Simulation summary

Within r²SCAN+U, rhombohedral BaMn₂P₂O₈ (space group #148) is found to have a largest local spin moment inside an integration sphere of 4.22 μ_B.
Within r²SCAN+rVV10, triclinic C₆H₅NO₅S (space group #2) is found to have a hole effective mass at 6° from the normal to the ab plane of 11 m_0.
D024 ZrPt3 (space group P63/mmc) was studied in DFT (r2SCAN), where its Im ε_inter at ħω = 0.5 eV equals 12, its Im ε_inter at ħω = 0.75 eV equals 18, its Im ε_inter at ħω = 1 eV equals 21, its Im ε_inter at ħω = 1.25 eV equals 29, its Im ε_inter at ħω = 1.5 eV equals 30 and its Im ε_inter at ħω = 2 eV equals 30.
tetragonal Zn₇NiY₂ (space group #115) was studied in DFT (r2SCAN), where its calculated E_gap equals 0.0 eV.
tetragonal SrCs₂P₄O₁₂ (space group #82) was studied in r²SCAN shifted to the HSE06 gap, where its RI (long-wavelength limit) equals 1.56, its ion-clamped dielectric constant equals 2.43, its n(589 nm) equals 1.57, its birefringence in the long-wavelength limit equals 0.018, its birefringence at 589 nm equals 0.018 and its Abbe number V_d equals 78.
cubic ZnFe₄V (space group #216) was studied in DFT (r2SCAN), where its zz component of the V electric-field-gradient tensor in its principal axis system equals 0.00 ×10²¹ V/m², its zz component of the Fe electric-field-gradient tensor in its principal axis system equals -10.4 ×10²¹ V/m², its η of the EFG at Fe equals 0.00 and its zz component of the Zn electric-field-gradient tensor in its principal axis system equals 0.00 ×10²¹ V/m².
Within r²SCAN+rVV10, orthorhombic Sb (space group #51) is found to have an unscreened intraband plasma energy of 6.63 eV, a minimum Drude plasma frequency over polarization directions of 3.66 eV, a lowest plasmon excitation energy of 5.37 eV, a −Re(ε)/Im(ε) at a wavelength of 633 nm of 1.3, a solar absorptivity of the opaque material of 17 % and a fraction of daylight transmitted by a 10-nm-thick film of 13 %.
monoclinic AlCl₅ (space group #8) was studied in r²SCAN+rVV10 shifted to the HSE06 gap, where its RI (long-wavelength limit) equals 1.69, its ion-clamped dielectric constant equals 2.85, its n(589 nm) equals 1.71, its birefringence in the long-wavelength limit equals 0.238, its birefringence at 589 nm equals 0.263 and its Abbe number V_d equals 38.
Within DFT (r2SCAN), CoRh2Pt6 (space group C2/m) is found to have a ΔH_f of -0.1 eV atom⁻¹.
tetragonal MnLa₂RaS₅ (space group #140) was studied in r²SCAN+rVV10 shifted to the HSE06 gap, where its calculated excess of the optical onset over the energy gap equals 0.27 eV, its direct-transition absorption onset at α = 10 × 10⁴ cm⁻¹ equals 3.21 eV, its direct contribution to the absorption coefficient at 589 nm equals 0.00 per μm and its maximum theoretical PV efficiency for a 0.5-micrometer-thick absorber (direct absorption only) equals 11.3 %.
cubic UPmBa₂O₆ (space group #225) was studied in r²SCAN+U, where its ΔH_f equals -3.5 eV atom⁻¹.
Within DFT (r2SCAN), tetragonal ZnMn₂Cr (space group #123) is found to have a reflectivity (450 nm) of 39 %, a reflectivity (550 nm) of 45 %, a reflectivity (633 nm) of 49 % and a reflectivity (650 nm) of 50 %.
CrMn4Co10Ge5 (space group R-3m) was studied in DFT (r2SCAN), where its nearest-neighbour Co–Ge distance equals 2.45 angstrom, its nearest-neighbour Cr–Co distance equals 2.46 angstrom and its nearest-neighbour Mn–Co distance equals 2.46 angstrom.
Within DFT (r2SCAN), Ti2Fe2Rh2InAl (space group P-4m2) is found to have a mean Bader effective charge Q_B of Ti of 1.38 e, a mean Bader effective charge Q_B of Fe of -0.41 e, a mean Bader effective charge Q_B of Rh of -1.82 e, a mean Bader effective charge Q_B of In of 0.05 e and a mean Bader effective charge Q_B of Al of 1.63 e.
tetragonal VZrGe (space group #129) was studied in DFT (r2SCAN), where its optical absorption per unit volume of a small spherical particle in water between 400 and 700 nm equals 14 μm²/μm³ and its optical absorption per unit volume of a small spherical particle in water between 700 and 1350 nm equals 4.3 μm²/μm³.
Within DFT (r2SCAN), orthorhombic ordered Cs₀.₇₅Rb₀.₂₅Au (space group #47) is found to have a nearest-neighbour Rb–Au distance of 3.58 angstrom and a nearest-neighbour Cs–Au distance of 3.65 angstrom.
Within DFT (r2SCAN), tetragonal Al₄AuBa₂Ge₃ (space group #115) is found to have an unscreened plasma frequency of 3.27 eV, an RMS Fermi velocity of 6.18 ×10⁵ m/s, an interconnect figure of merit ρλ of 32.2 ×10⁻¹⁶ Ω m², a ħω_p,min of 1.50 eV, a plasma frequency along the direction where it is highest of 3.86 eV and a product of bulk resistivity and mean free path (ρ_0λ) along the optimal axis of 23.8 ×10⁻¹⁶ Ω m².
Nd2B8O15 (space group P2/c) was studied in DFT (r2SCAN), where its Nd 5d orbital occupancy per atom equals 1.1, its VBM-referenced center of mass of the occupied Nd 5d partial DOS equals -2.83 eV, its B 2p orbital occupancy per atom equals 1.1, its VBM-referenced center of mass of the occupied B 2p partial DOS equals -6.09 eV, its O 2p orbital occupancy per atom equals 4.9 and its VBM-referenced center of mass of the occupied O 2p partial DOS equals -3.53 eV.
tetragonal Zn₄FeTi₅ (space group #123) was studied in DFT (r2SCAN), where its shear modulus μ equals 53.6 GPa, its Young's modulus equals 140 GPa, its Poisson ratio (ν) equals 0.31, its D_calc equals 6.15 g/cm^3, its B equals 120 GPa and its A_U equals 3.9.
tetragonal Rh₄Ru (space group #87) was studied in DFT (r2SCAN), where its electronic DOS at the Fermi energy equals 1.22 per eV per atom.
hexagonal BaInBO₃F₂ (space group #176) was studied in DFT (r2SCAN), where its energy above the ground-state hull equals 66 meV/atom, its atomisation energy per atom equals 5.55 eV atom⁻¹ and its D_calc equals 5.44 g/cm^3.
Within DFT (r2SCAN), rhombohedral ordered Ba₀.₅Sr₀.₅F₂ (space group #166) is found to have a m_e* of 0.52 m_0.
Within r²SCAN+rVV10, monoclinic C₂H₃AgN₄ (space group #15) is found to have a band gap pressure coefficient of -49.3 meV/GPa, a calculated band-gap deformation potential dE_g/d ln V of 1.38 eV, a calculated rate of change of the minimum vertical gap with the natural logarithm of volume of 1.38 eV and a B of 27.9 GPa.
Sr2YBiO6 (space group R-3) was studied in DFT (r2SCAN), where its zz component of the Sr electric-field-gradient tensor in its principal axis system equals 7.07 ×10²¹ V/m², its η of the EFG at Sr equals 0.00, its magnitude of C_Q(Sr) equals 52.1 MHz, its highest nuclear quadrupole resonance frequency of strontium equals 8.69 MHz, its zz component of the Y electric-field-gradient tensor in its principal axis system equals 3.93 ×10²¹ V/m² and its η of the EFG at Y equals 0.00.
Within DFT (r2SCAN), orthorhombic AlZn₂CuSr (space group #44) is found to have an elastic constant C44 of 41.6 GPa, an elastic constant C55 of 38.8 GPa and an elastic constant C66 of 20.6 GPa.
The 121Sb nuclear gamma resonance (NGR) spectrum of rhombohedral CdBaSbI (space group #166) was studied in r²SCAN+rVV10, where its Sb isomer shift δ (vs. InSb) equals 0.83 mm/s, its quadrupole coupling eQV_zz at the Sb site equals 3.21 mm/s, its zz component of the Sb electric-field-gradient tensor in its principal axis system equals -7.32 ×10²¹ V/m² and its η of the EFG at Sb equals 0.00.
Within DFT (r2SCAN), tetragonal MgBa₂ (space group #123) is found to have a shear modulus μ of 7.8 GPa, a Young's modulus of 19.2 GPa, a Poisson ratio (ν) of 0.23, a D_calc of 3.27 g/cm^3, a B of 11.6 GPa and an A_U of 0.76.
AgBCl4 (space group P-42c) was studied in r²SCAN+rVV10, where its m_e* equals 0.47 m_0.
Within DFT (r2SCAN), tetragonal GaZn₃Au₄La₂ (space group #115) is found to have an elastic constant C11 of 141 GPa, an elastic constant C12 of 54.9 GPa, an elastic constant C13 of 92.0 GPa, an elastic constant C33 of 117 GPa, an elastic constant C44 of 19.0 GPa and an elastic constant C66 of 0.8 GPa.
Within DFT (r2SCAN), OsO4 (space group I-42m) is found to have a r2SCAN band gap without spin-orbit coupling of 3.52 eV.
rhombohedral ordered BaPt₃In₀.₅Al₀.₅ (space group #166) was studied in DFT (r2SCAN), where its nearest-neighbour Pt–Al distance equals 2.46 angstrom, its nearest-neighbour Pt–In distance equals 2.69 angstrom and its nearest-neighbour Ba–Pt distance equals 3.25 angstrom.
Within DFT (r2SCAN), orthorhombic PtMg₂Y (space group #63) is found to have an unscreened plasma frequency of 3.71 eV, an RMS Fermi velocity of 4.66 ×10⁵ m/s, an interconnect figure of merit ρλ of 18.3 ×10⁻¹⁶ Ω m², a ħω_p,min of 2.82 eV, a plasma frequency along the direction where it is highest of 4.49 eV and a product of bulk resistivity and mean free path (ρ_0λ) along the optimal axis of 13.2 ×10⁻¹⁶ Ω m².